First-principles data

Task: estimate the LDA result for NaLi5CdCl8 in Immm (remark: doubtful: it includes the strain energy of another functional's geometry).
Answer: formation energy referenced to the Fm-3m phases of Na6CdCl8 and Li6CdCl8 8.454 meV atom⁻¹